Computed values

1. Ir3CoTi2 [R-3m, rhombohedral]: PBEsol+DMFT largest lasting moment of a d shell in the paramagnet 0.351 μB, largest instantaneous moment of a d shell 1.617 μB, mass enhancement of the quasiparticles 1.242
2. W2V [I4/mmm, tetragonal]: PBEsol+DMFT largest lasting moment of a d shell in the paramagnet 0.072 μB, largest instantaneous moment of a d shell 1.780 μB, mass enhancement of the quasiparticles 1.075
3. VS2 (vanadium disulfide) [P42/mnm, tetragonal]: PBEsol+DMFT largest lasting moment of a d shell in the paramagnet 0.403 μB, largest instantaneous moment of a d shell 1.828 μB, mass enhancement of the quasiparticles 1.406
4. Co3PdGeSi3 [R3, rhombohedral]: PBEsol+DMFT largest lasting moment of a d shell in the paramagnet 0.096 μB, largest instantaneous moment of a d shell 1.336 μB, mass enhancement of the quasiparticles 1.243
5. Hg2Mn3S2Te3 [R3m]: PBEsol+DMFT (remark: not the ground state) largest lasting moment of a d shell in the paramagnet 4.583 μB, largest instantaneous moment of a d shell 4.619 μB
6. Na2TiWN4 [I-4]: PBEsol+DMFT largest lasting moment of a d shell in the paramagnet 0.041 μB, largest instantaneous moment of a d shell 1.335 μB
7. Nb6CN2 [P-31m, trigonal]: PBEsol+DMFT largest lasting moment of a d shell in the paramagnet 0.049 μB, largest instantaneous moment of a d shell 1.682 μB, mass enhancement of the quasiparticles 1.098
8. Pd4SiGe [Imma]: PBEsol+DMFT largest lasting moment of a d shell in the paramagnet 0.000 μB, largest instantaneous moment of a d shell 0.738 μB, mass enhancement of the quasiparticles 1.017